Calculated properties

At the r²SCAN level, In-doped 4H-SiC (P6₃mc, 0.781% of Si sites substituted, 3.8×10²⁰ cm⁻³) (periodic array of neutral dopants, site beside 4 C (hexagonal), at the undoped r2SCAN lattice, a competing form, moved to the site beside 4 C (quasi-cubic), site symmetry 3m) (remark: not checked against measurements) shows an energy above the ground-state defect configuration with 3m site symmetry of 0.04 eV, an average distance from In to its nearest neighbors of 2.127 Å, a shortest distance from In to an atom in its first coordination shell of 2.111 Å, a max. In NN distance of 2.133 Å, an In offset from the regular lattice position of 0.02 Å and a net magnetisation per impurity atom of 0.26 μB.
At the r²SCAN level, R3m-structured InGaZnO4 with 7.7×10²⁰ W atoms per cubic centimeter in place of 6.25% of its Ga atoms (crystal with Ga and Zn in separate layers, periodic array of neutral dopants, at the undoped r2SCAN lattice, a competing form, site symmetry m) (remark: not checked against measurements) shows an energy above the ground-state defect configuration with 3m site symmetry of 0.04 eV, an average distance from W to its nearest neighbors of 1.980 Å, a shortest distance from W to an atom in its first coordination shell of 1.843 Å, a max. W NN distance of 2.025 Å, a W offset from the regular lattice position of 0.28 Å and a net magnetisation per impurity atom of 1.89 μB.
According to r²SCAN, R3m-structured InGaZnO4 with 4.9×10²⁰ W atoms per cubic centimeter in place of 4% of its In atoms (crystal with Ga and Zn in separate layers, periodic array of neutral dopants, at the undoped r2SCAN lattice, a competing form, site symmetry 3m) (remark: not checked against measurements) has an energy above the ground-state defect configuration with 3m site symmetry of 0.65 eV, an average distance from W to its nearest neighbors of 2.014 Å, a shortest distance from W to an atom in its first coordination shell of 2.002 Å, a max. W NN distance of 2.027 Å and a W offset from the regular lattice position of 0.05 Å.